We ran transition-state theory on optB88-vdW//r2SCAN+rVV10 on Mo(CO)6 adsorbed on a full inhibitor layer of benzotriazole (bound by benzotriazole → C6H4N3* + ½ H2; 5.0 per nm²), less one molecule per cell, on clean TiN(100) surface (A = 1.78 nm² per cell) (remark: not checked against measurements; with estimated vibrations) and found that its log10 of the rate constant of molecular desorption in s⁻¹ (150 °C) is 11.8 and its log10 of the rate constant of molecular desorption in s⁻¹ (250 °C) is 12.7. When the reaction Cl* + Hf(NEtMe)4 → NEtMe* + HfCl(NEtMe)3 (Hf(NEtMe)4 = tetrakis(ethylmethylamido)hafnium) on Si(100)-(2×1):Cl with one Cl per dimer atom (A = 1.18 nm², P = 10 Pa) is calculated with transition-state theory on r2SCAN+rVV10 (remark: this method missed its lab check on sticking probabilities; a lower path may exist; an electron probably moves on adsorption; crowded by its periodic images), the log10 of the net rate per site in s⁻¹, ignoring competing reactions (150 °C) is -13.2, the log10 of the net rate per site in s⁻¹, ignoring competing reactions (250 °C) is -11.7, the log10 of the net rate per site in s⁻¹, ignoring competing reactions (350 °C) is -10.6 and the log10 of the net rate per site in s⁻¹, ignoring competing reactions (450 °C) is -9.8. We ran transition-state theory on optB88-vdW//r2SCAN+rVV10 on HfCl4 adsorbed on a full inhibitor layer of (dimethylamino)dimethyl(3,3,3-trifluoropropyl)silane (bound by SiMe2(C2H4CF3)(NMe2) → SiC6H13NF3* + CH3*; 1.3 per nm²), less one molecule per cell, on bare W(110) (1.48 nm² cell) (remark: not checked against measurements; with estimated vibrations) and found that its Arrhenius activation energy of molecular desorption (250 °C) is 2.57 eV, its log10 of the rate constant of molecular desorption in s⁻¹ (150 °C) is -12.3, its log10 of the rate constant of molecular desorption in s⁻¹ (250 °C) is -6.4 and its log10 of the rate constant of molecular desorption in s⁻¹ (350 °C) is -2.5. When tricarbonyl(2,3-dimethylbutadiene)ruthenium adsorbed on β-Si3N4(0001) with 6.0 Si-H and 6.0 NH per nm² (1.50 nm² cell) is calculated with optB88-vdW//r2SCAN+rVV10 (remark: not checked against measurements), the molecular adsorption energy (negative if bound) is -0.76 eV. When the reaction Si(OH)(OtBu)3 → C12H27O4Si* + H* (by O-H scission; Si(OH)(OtBu)3 = tris(tert-butoxy)(hydroxy)silane) at a full inhibitor layer of (dimethylamino)trimethylsilane (bound by SiMe3(NMe2) + H* → SiC3H9* + C2H7N; 2.8 per nm²), less one molecule per cell, on amorphous SiO2 surface bearing 4.1 OH groups per nm² (A = 1.45 nm², P = 10 Pa) is calculated with transition-state theory on rev-vdW-DF2//r2SCAN+rVV10 (remark: not checked against measurements; one patch of a glass that a learned potential made; the slab has a lower form; with estimated vibrations), the log10 of the rate constant of the reaction from the adsorbed state in s⁻¹ (250 °C) is -4.5. When the reaction MoOCl3* + H2 → MoHCl3(OH)* on hydroxylated monoclinic ZrO2(-111), with 4.5 bridging OH per nm², carrying the product of O-H* + MoOCl4 → O-MoOCl3* + HCl (1.33 nm² cell, gas at 10 Pa) is calculated with transition-state theory on rev-vdW-DF2//r2SCAN+rVV10 (remark: not checked against measurements; with estimated vibrations), the log10 of the rate constant of the reaction from the adsorbed state in s⁻¹ (250 °C) is -7.0. When tetraisopropoxohafnium adsorbed on a full inhibitor layer of aniline (bound by aniline + OH* → C6H6N* + H2O; 4.2 per nm²) on amorphous HfO2 surface bearing 6.7 OH groups per nm² (A = 1.19 nm², P = 10 Pa) is calculated with transition-state theory on rev-vdW-DF2//r2SCAN+rVV10 (remark: not checked against measurements; crowded by its periodic images; one patch of a glass that a learned potential made; with estimated vibrations), the log10 of the equilibrium fractional coverage by the intact molecule, ignoring reactions (250 °C) is -8.5. We ran r2SCAN+rVV10 on the reaction TiI4 → TiI3* + I* at a full inhibitor layer of butanethiol (bound by BuSH → C4H9S* + ½ H2; 6.1 per nm²) on clean Cu(111) surface (A = 1.48 nm² per cell) (remark: not checked against measurements; a surface atom is drawn up, over an unknown barrier; from a constrained structure, not a true saddle; its electronic state is in doubt) and found that its transition-state energy (relative to the separated reactants) is 2.10 eV, its activation barrier (from the adsorbed state) is 2.72 eV and its shift of the transition-state energy by the inhibitor (inhibited less uninhibited surface, each at its best site) is 5.14 eV. When the reaction [C4H9O3P]H* + MoCl5 → [C4H9O3P]MoCl4* + HCl at a full inhibitor layer of butylphosphonic acid (bound by BuPO3H2 + OH* → PC4H10O3* + H2O; 3.4 per nm²) on amorphous MoO3 with 4.1 OH per nm² (a model of molybdenum's native oxide) (1.46 nm² cell) is calculated with HSE06-D3(BJ)//r2SCAN+rVV10 (remark: not checked against measurements; from a constrained structure, not a true saddle; one patch of a glass that a learned potential made; the products lie above the transition state), the transition-state energy (relative to the separated reactants) is -0.61 eV. When the reaction HfCl4 → HfCl3* + Cl* at a full inhibitor layer of aniline (bound by aniline → aniline*; 0.9 per nm²) on amorphous Al2O3 with 7.2 × 10¹⁴ F atoms/cm² (A = 1.11 nm², P = 10 Pa) is calculated with transition-state theory on rev-vdW-DF2//r2SCAN+rVV10 (remark: not checked against measurements; one patch of a glass that a learned potential made; the slab has a lower form; with estimated vibrations), the log10 of the rate constant of the reaction from the adsorbed state in s⁻¹ (250 °C) is 10.9. We ran transition-state theory on r2SCAN+rVV10 on the reaction Hf(NMe2)4 → Hf(NMe2)3* + NMe2* (Hf(NMe2)4 = tetrakis(dimethylamido)hafnium) at a full inhibitor layer of diethyl disulfide (bound by Et2S2 → 2 C2H5S*; 2.5 per nm²), less one molecule per cell, on clean Ru(0001) surface (A = 1.57 nm², P = 10 Pa) (remark: not checked against measurements; the product can fall back, so it assumes a further step that takes 1 s; with estimated vibrations) and found that its log10 of the net rate per site in s⁻¹, ignoring competing reactions (150 °C) is -3.6, its log10 of the net rate per site in s⁻¹, ignoring competing reactions (250 °C) is -6.7 and its log10 of the net rate per site in s⁻¹, ignoring competing reactions (350 °C) is -8.8. When the reaction [C6H12BO2]* + MoO2Cl2 → Cl* + [C6H12BO2]MoO2Cl* at a full inhibitor layer of pinacolborane (bound by HBpin → BC6H12O2* + ½ H2; 2.6 per nm²) on clean Mo(110) surface (A = 1.54 nm², P = 10 Pa) is calculated with transition-state theory on optB88-vdW//r2SCAN+rVV10 (remark: not checked against measurements; from a constrained structure, not a true saddle; the top may be a constrained point on the way into the layer; with estimated vibrations), the log10 of the reverse rate constant in s⁻¹ (400 °C) is -15.4 and the log10 of the reaction probability per collision (400 °C) is -7.6. We ran transition-state theory on optB88-vdW//r2SCAN+rVV10 on the reaction O-H* + RuCp2 → O-Ru(C5H5)* + CpH (RuCp2 = bis(cyclopentadienyl)ruthenium) on amorphous InGaZnO4 surface bearing 6.9 OH groups per nm² (A = 1.16 nm², P = 10 Pa) (remark: r2SCAN+rVV10 missed its lab check on sticking probabilities; one patch of a glass that a learned potential made; the product can fall back, so it assumes a further step that takes 1 s; the slab has a lower form; with estimated vibrations) and found that its log10 of the net rate per site in s⁻¹, ignoring competing reactions (150 °C) is -12.9, its log10 of the net rate per site in s⁻¹, ignoring competing reactions (250 °C) is -9.7, its log10 of the net rate per site in s⁻¹, ignoring competing reactions (350 °C) is -7.4 and its log10 of the net rate per site in s⁻¹, ignoring competing reactions (450 °C) is -6.1. We ran transition-state theory on r2SCAN+rVV10 on tetrakis(dimethylamido)hafnium adsorbed on clean Ir(111) surface (A = 1.02 nm² per cell) and found that its Arrhenius activation energy of molecular desorption (250 °C) is 4.03 eV, its log10 of the prefactor of molecular desorption in s⁻¹ (250 °C) is 24.0, its log10 of the rate constant of molecular desorption in s⁻¹ (150 °C) is -23.9, its log10 of the rate constant of molecular desorption in s⁻¹ (250 °C) is -14.7, its log10 of the rate constant of molecular desorption in s⁻¹ (350 °C) is -8.5 and its log10 of the rate constant of molecular desorption in s⁻¹ (450 °C) is -4.1. When the reaction Ru(dmbd)(CO)3 → C9H9O3Ru* + H* (by C-H scission; Ru(dmbd)(CO)3 = tricarbonyl(2,3-dimethylbutadiene)ruthenium) on bare TiC(100) (1.21 nm² cell) is calculated with RPBE//r2SCAN+rVV10 (remark: r2SCAN+rVV10 missed its lab check on barriers), the activation barrier (from the adsorbed state) is 1.69 eV and the transition-state energy (relative to the separated reactants) is 2.25 eV. When the reaction Ru(EtCp)2 → C14H17Ru* + H* (by C-H scission, on the surface's metal atoms; Ru(EtCp)2 = bis(ethylcyclopentadienyl)ruthenium) on clean c-TaN(100), distorted (A = 1.54 nm², P = 10 Pa) is calculated with transition-state theory on r2SCAN+rVV10 (remark: this method missed its lab check on sticking probabilities; a higher saddle may lie on the way; a structure isn't fully relaxed; the ideal slab's distortion is peculiar to this cell; with estimated vibrations), the log10 of the net rate per site in s⁻¹, ignoring competing reactions (150 °C) is 0.6, the log10 of the net rate per site in s⁻¹, ignoring competing reactions (250 °C) is 0.3, the log10 of the net rate per site in s⁻¹, ignoring competing reactions (350 °C) is -0.1 and the log10 of the net rate per site in s⁻¹, ignoring competing reactions (450 °C) is -0.4. When the reaction C2H3O2* → CH3* + CO2 at a full inhibitor layer of acetic acid (bound by AcOH + OH* → C2H3O2* + H2O; 3.8 per nm²) on disordered RuO2/Ru(0001) with 3.8 OH nm⁻², a stand-in for ruthenium's native oxide (A = 1.57 nm² per cell) is calculated with optB88-vdW//r2SCAN+rVV10 (remark: r2SCAN+rVV10 missed its lab check on layers' densities and losses; its electronic state is in doubt; one patch of a glass that a learned potential made), the reaction energy (to the adsorbed products) is 1.11 eV, the reaction energy (to the separated products) is 1.76 eV and the desorption energy of the gaseous product is 0.65 eV. When SiH3Cl adsorbed on Si0.5Ge0.5(100)-(2×1), with one H on each dimer atom (1.22 nm² cell) is calculated with r2SCAN+rVV10 (remark: one random arrangement of the alloy), the change in the cell's dipole moment on adsorption (positive if its positive end points outward) is -0.11 e Å, the zero-point correction to the adsorption energy is 0.02 eV and the harmonic entropy of adsorption (250 °C, 1 bar) is -133 J/(mol K). When the reaction Ru(tmm)(CO)3 → C7H5O3Ru* + H* (by C-H scission; Ru(tmm)(CO)3 = tricarbonyl(trimethylenemethane)ruthenium) at a full inhibitor layer of (dimethylamino)trimethylsilane (bound by SiMe3(NMe2) → SiC5H14N* + ½ H2; 2.0 per nm²) on clean Rh(111) surface (A = 0.99 nm², P = 10 Pa) is calculated with transition-state theory on optB88-vdW//r2SCAN+rVV10 (remark: not checked against measurements; assumes that the H is carried off; its electronic state is in doubt; r2SCAN+rVV10's magnetism here may be an artefact; with estimated vibrations), the log10 of the net rate per site in s⁻¹, ignoring competing reactions (150 °C) is -5.1, the log10 of the net rate per site in s⁻¹, ignoring competing reactions (250 °C) is -4.6 and the log10 of the net rate per site in s⁻¹, ignoring competing reactions (350 °C) is -4.2. When the reaction [C6H6N]* + MoO2Cl2 → Cl* + [C6H6N]MoO2Cl at a full inhibitor layer of aniline (bound by aniline + OH* → C6H6N* + H2O; 3.6 per nm²), less one molecule per cell, on (0001) surface of wurtzite CoO bearing 5.7 bridging OH groups per square nanometre, representing cobalt native oxide (A = 1.40 nm², P = 10 Pa) is calculated with transition-state theory on r2SCAN+rVV10 (remark: not checked against measurements; other bonds change too; with estimated vibrations), the Arrhenius activation energy of desorption of the gaseous product (400 °C) is 1.80 eV, the log10 of the prefactor of desorption of the gaseous product in s⁻¹ (400 °C) is 18.7 and the log10 of the rate constant of desorption of the gaseous product in s⁻¹ (400 °C) is 5.2. We ran rev-vdW-DF2//r2SCAN+rVV10 on tricarbonyl(trimethylenemethane)ruthenium adsorbed on hydroxylated w-ZnO(0001) with 5.6 bridging OH nm⁻² (A = 1.08 nm² per cell) (remark: not checked against measurements; a lower, reacted state exists; includes a rearrangement of the surface; the polar slab has an unscreened field) and found that its molecular adsorption energy (negative if bound) is -0.46 eV.